* free-standing rutile (P42/mnm) TiO2(101) slab with 6 cation layers, (2×1) surface cell of 50 Å², 1 H2O adsorbed per side: LDA on r2SCAN+rVV10 geometries (remark: not checked against measurements; these methods wrongly put other TiO2 phases below rutile) energy relative to the bulk rutile (P42/mnm) phase and free H2O at 0 K 205.9 meV per cation